DFT results

When Hg2As3P (space group P21) is calculated with r²SCAN, the E_form is 0.03 eV/atom. We ran r²SCAN on V2SiO5 (space group P-1, no. 2) and found that its compression modulus is 159 GPa. We ran r²SCAN on KScSi (space group P4/nmm, no. 129) and found that its compression modulus is 29 GPa. We ran r²SCAN+D4 on W3Se2S4 (space group P-3m1) (temperature: 300) and found that its Tr(κL)/3 of the isotopically pure material at 300 K (BTE, r2SCAN functional) is 116.27 W/(m K), its fractional four-phonon contribution to the inverse lifetime of heat-carrying phonons at 300 K from Boltzmann transport theory at the r2SCAN level is 5.0 % and its thermal-conductivity-weighted median phonon mean free path at 300 K from r2SCAN BTE calculations is 309.0 nm. We ran DD-r²SCANH with spin-orbit coupling on baddeleyite (zirconium oxide) and found that its difference between the lowest direct and fundamental band gaps (E_dir − Eg) in DD-r2SCANH is 0.05 eV. We ran isotropic Eliashberg theory in r²SCAN on LiCu5AgBe3 (space group P4mm) (spin-orbit: if heavy) and found that its r2SCAN superconducting transition temperature from isotropic Eliashberg theory including any spin-orbit correction is 0.0 K. We ran r²SCAN+rVV10 on Ga3Se2S(20-1) (space group C2/m, no. 12) and found that its VBM depth below vacuum is 5.93 eV. We ran r²SCAN on Sc2NbB5(131) (space group Cmcm, no. 63) and found that its workfunction is 3.83 eV. We ran r²SCAN on the (11-20) surface of MgBe5N4 (space group R3m) and found that its surface energy γ is 1.75 J/m2. When Fe3Te (space group Pmmn, no. 59) is calculated with r²SCAN, the compression modulus is 39 GPa. When V3CoBe3B2(0001) (space group P-62m, no. 189) (treated as non-magnetic) is calculated with r²SCAN, the surface energy γ is 3.30 J/m2. When beta-PrZnPO (space group R-3m) is calculated with r²SCAN, the ρ_calc is 5.79 g cm⁻³ and the decomposition energy (negative if stable) is -100 meV atom⁻¹. When the (100) surface of Si(CN2)2 (space group Pn-3m) is calculated with r²SCAN+rVV10 (remark: may be polar), the surface energy γ is 1.32 J/m2. When LiBaIrF6 (space group F-43m, no. 216) is calculated with r²SCAN, the compression modulus is 65 GPa. We ran r²SCAN on Sr2Nd4Y2Bi4O6Te (space group I4/mmm, no. 139) and found that its ρ_calc is 7.15 g cm⁻³. When (BF3)(PF3) (space group P212121) is calculated with r²SCAN+rVV10, the magnetic moment is 0.00 μ_B/atom.